Calculated properties

When a (100)-oriented InAl2SbAs2 surface (No. 44) (8.4 Å thick) is calculated with HSE06, the ionization potential is 5.35 eV.
We ran PBE on a Ba dopant on a K site (Ba_K) in KO3Cl phase II (No. 160) (1-in-7 replacement) (remark: doubtful) and found that its total spin magnetic moment of the cell is 0.942 Bohr magnetons.